Simulation summary

wurtzite ZnS in P6$_3$mc, no. 186, -1.6% uniaxial strain along [11-20] by WC => computed band gap 2.00 eV; vs measured: unstrained ZnS (2H, P63mc): band gap 3.91 eV (2 K, gap at Gamma)